BaZn3Si in R3m; DFT-LDA; calculated bandgap energy: 0.00 eV
PbHf<sub>2</sub>C in P6<sub>3</sub>/mmc, (0001)-plane biaxial strain: -0.75%; GGA-PBEsol; wavenumber of the lowest-lying optical phonon at the Brillouin zone centre (negative if imaginary): 44.60 cm^-1
Mn3FeNi2 in P4/mmm, +1.5% biaxial strain in the (110) plane; GGA-PBEsol (remark: without LO-TO splitting); maximum zone-center phonon frequency (no LO-TO splitting): 283 cm^-1
Y<sub>4</sub>PSb<sub>3</sub> in Cmmm, in the Sc<sub>4</sub>PSb<sub>3</sub> lattice; PBEsol+SOC; density of electronic states g(E) within roughly 0.2 eV on either side of the Fermi level: 0.170 states/eV per atom
Sn<sub>2</sub>PtFeNb<sub>2</sub> in I-42d, +3% (100) biaxial strain, out-of-plane dimension fixed; r²SCAN; E(ε) − E(0): 38.48 meV/atom; average in-plane normal stress (+ tensile, − compressive): 10.12 GPa
Pb<sub>2</sub>SeTe in P4/nmm, (001)-plane biaxial strain: +0.8%; GFN1-xTB (tight binding) (remark: without LO-TO splitting); maximum zone-center phonon frequency (no LO-TO splitting): 168 cm^-1
Al<sub>2</sub>In<sub>3</sub>N<sub>3</sub>P<sub>2</sub> in R3m; PET-OMat-S (machine-learned potential); bulk modulus: 94 GPa
MnMgO<sub>3</sub> ilmenite; PBEsol+DMFT (remark: not the ground state); maximum long-time d-shell magnetic moment in the paramagnetic phase: 2.959 Bohr magnetons; highest instantaneous on-site magnetic moment of the d electrons: 3.158 Bohr magnetons
Ga<sub>4</sub>Te<sub>3</sub>Se in P3m1, at 6 GPa; optPBE-vdW (remark: without LO-TO splitting); maximum zone-center phonon frequency (no LO-TO splitting): 305 cm^-1
black P in Cmce, strained +4.5% in shear between [100] and [001]; optB88-vdW; calculated bandgap energy: 0.00 eV [measured: unstrained P (A17, Cmce): band gap = 0.3 eV]
delafossite LaCuO2 in R-3m; GGA-PBEsol; wavenumber of the lowest-lying optical phonon at the Brillouin zone centre (negative if imaginary): 114.2 cm^-1; average electronic part of the relative permittivity: 4.965; isotropically averaged refractive index n(λ → ∞): 2.228; birefringence (n<sub>e</sub> − n<sub>o</sub>): -0.115
CsRbTe in F-43m; GGA-PBEsol; modulus of rigidity (Hill average): 4.67 GPa; modulus of elasticity (Hill average): 12.38 GPa; elastic tensor component C<sub>11</sub>: 19.33 GPa; elastic tensor component C<sub>12</sub>: 8.24 GPa; elastic tensor component C<sub>44</sub>: 4.16 GPa
ZrS2 in C2/m; r2SCAN+D3(BJ)-ATM; calculated bandgap energy: 1.30 eV [measured: ZrS2 (phase not stated): band gap = 1.68 eV (single crystal, 298 K, indirect, E perpendicular to c, optical transmission)]
Rb<sub>2</sub>TeF<sub>4</sub>Br<sub>2</sub> in I4/mmm; SevenNet-l3i5 (machine-learned potential); mean atomic volume: 29.0 A^3/atom
Mg<sub>2</sub>SbN in R-3m; GGA-PBEsol; bulk modulus: 78 GPa
HgS in Pmmn, on the lattice of HgSe; r2SCAN0; calculated bandgap energy: 1.48 eV [measured: unstrained HgS (cinnabar (alpha), P3121): band gap = 2.1 eV (direct)]